Calculated properties

MnScThO5 [Pbam]
functional: r2SCAN+U
largest atomic magnetic moment: 3.34 μB
saturation magnetization: 0.00 T
ferromagnetic stabilization energy relative to the lowest competing magnetic order: -14 meV per magnetic atom

bismuth iron indium telluride (BiFeInTe4) [P21/c]
functional: r2SCAN+rVV10
largest atomic magnetic moment: 3.30 μB
saturation magnetization: 0.00 T
ferromagnetic stabilization energy relative to the lowest competing magnetic order: -76 meV per magnetic atom

NaTiHg [P4/nmm]
functional: r2SCAN
largest atomic magnetic moment: 1.29 μB
saturation magnetization: 0.00 T
absolute value of the spin polarization at E_F: 0.00 %
ferromagnetic stabilization energy relative to the lowest competing magnetic order: -6 meV per magnetic atom

strontium chromium tin arsenide (SrCrSnAs2) [I4mm]
functional: r2SCAN
largest atomic magnetic moment: 3.30 μB
saturation magnetization: 0.00 T
absolute value of the spin polarization at E_F: 0.00 %
ferromagnetic stabilization energy relative to the lowest competing magnetic order: -68 meV per magnetic atom

FeHf2ZrN5 [P1]
functional: r2SCAN
largest atomic magnetic moment: 3.29 μB
saturation magnetization: 0.00 T
ferromagnetic stabilization energy relative to the lowest competing magnetic order: -399 meV per magnetic atom

Pd2VO6 [P42/mnm]
functional: r2SCAN
largest atomic magnetic moment: 0.57 μB
saturation magnetization: 0.00 T
ferromagnetic stabilization energy relative to the lowest competing magnetic order: -22 meV per magnetic atom

O6 Sb1 V2 [P42/mnm]
functional: r2SCANh
largest atomic magnetic moment: 1.48 μB
saturation magnetization: 0.00 T
ferromagnetic stabilization energy relative to the lowest competing magnetic order: -4 meV per magnetic atom

Ti-Mn-Co-Ga compound Ti15Mn8Co8Ga [I4mm]
functional: r2SCAN
remark: the magnetic order is undecided
largest atomic magnetic moment: 1.02 μB
saturation magnetization: 0.01 T
absolute value of the spin polarization at E_F: 63 %
ferromagnetic stabilization energy relative to the lowest competing magnetic order: -8 meV per magnetic atom

V-Co compound V5Co2 [I4/mmm]
functional: r2SCAN
largest atomic magnetic moment: 1.46 μB
saturation magnetization: 0.31 T
absolute value of the spin polarization at E_F: 51 %
ferromagnetic stabilization energy relative to the lowest competing magnetic order: 25.5 meV per magnetic atom

CuCo3O4 [R-3m]
functional: r2SCAN+U
largest atomic magnetic moment: 2.37 μB
saturation magnetization: 0.00 T
ferromagnetic stabilization energy relative to the lowest competing magnetic order: -83 meV per magnetic atom

Ho2CuO4 [Cmce]
functional: r2SCAN
remark: 4f moments left out
largest atomic magnetic moment: 0.50 μB
saturation magnetization: 0.00 T
ferromagnetic stabilization energy relative to the lowest competing magnetic order: -93 meV per magnetic atom

Mn-Al-Sn compound MnAl2Sn [Cmcm]
functional: r2SCAN
largest atomic magnetic moment: 3.12 μB
saturation magnetization: 0.00 T
absolute value of the spin polarization at E_F: 0.00 %
ferromagnetic stabilization energy relative to the lowest competing magnetic order: -19 meV per magnetic atom

silver fluoride (AgF2) [Immm]
functional: r2SCAN
largest atomic magnetic moment: 0.53 μB
saturation magnetization: 0.00 T
ferromagnetic stabilization energy relative to the lowest competing magnetic order: -26 meV per magnetic atom
experiment: AgF2 (orthorhombic, Pbca): ordered moment = 0.66 μB (for Ag, 4.2 K)

Mn4Fe3Ga2 [P-1]
functional: r2SCAN
largest atomic magnetic moment: 3.53 μB
saturation magnetization: 0.00 T
absolute value of the spin polarization at E_F: 0.00 %
ferromagnetic stabilization energy relative to the lowest competing magnetic order: -6 meV per magnetic atom

Mn2SiO6 [P42/mnm]
functional: r2SCAN+U
largest atomic magnetic moment: 2.52 μB
saturation magnetization: 0.00 T
ferromagnetic stabilization energy relative to the lowest competing magnetic order: -29 meV per magnetic atom

Sc-Zr-Nb-Fe compound ScZr2NbFe8 [R3m]
functional: r2SCAN+rVV10
largest atomic magnetic moment: 2.48 μB
saturation magnetization: 0.96 T
absolute value of the spin polarization at E_F: 7 %

nickel iron aluminum sulfide (NiFeAl2S5) [R3m]
functional: r2SCAN+rVV10
remark: the magnetic order is undecided
largest atomic magnetic moment: 3.27 μB
saturation magnetization: 0.08 T
absolute value of the spin polarization at E_F: 22 %

Fe-Rh-Al compound FeRhAl2 [P4/mmm]
functional: r2SCAN
largest atomic magnetic moment: 2.14 μB
saturation magnetization: 0.00 T
absolute value of the spin polarization at E_F: 0.00 %
ferromagnetic stabilization energy relative to the lowest competing magnetic order: -25 meV per magnetic atom

gadolinium telluride (GdTe2) [P4/nmm]
functional: r2SCAN
remark: the magnetic order is undecided
largest atomic magnetic moment: 7.05 μB
saturation magnetization: 0.00 T
absolute value of the spin polarization at E_F: 0.00 %
ferromagnetic stabilization energy relative to the lowest competing magnetic order: -3 meV per magnetic atom

Nd1 Ni2 O6 Sb1 [P212121]
functional: r2SCAN+U+rVV10
remark: 4f moments left out
largest atomic magnetic moment: 1.70 μB
saturation magnetization: 0.00 T
ferromagnetic stabilization energy relative to the lowest competing magnetic order: -5 meV per magnetic atom

lithium manganese ruthenium oxide (LiMnRuO4) [P3121]
functional: r2SCAN+U
remark: the magnetic order is undecided
largest atomic magnetic moment: 3.44 μB
saturation magnetization: 0.31 T
absolute value of the spin polarization at E_F: 100 %
ferromagnetic stabilization energy relative to the lowest competing magnetic order: -40 meV per magnetic atom

titanium tantalum oxide (TiTaO3) [P-1]
functional: r2SCAN+U
largest atomic magnetic moment: 0.61 μB
saturation magnetization: 0.00 T
ferromagnetic stabilization energy relative to the lowest competing magnetic order: -33 meV per magnetic atom

potassium lithium titanium fluoride (K3Li2Ti2F11) [C2/m]
functional: r2SCAN+U
largest atomic magnetic moment: 0.70 μB
saturation magnetization: 0.00 T

CoNi2Cu2 [P4/nmm]
functional: r2SCAN
remark: the magnetic order is undecided
largest atomic magnetic moment: 2.00 μB
saturation magnetization: 0.67 T
absolute value of the spin polarization at E_F: 56 %
ferromagnetic stabilization energy relative to the lowest competing magnetic order: 0.0 meV per magnetic atom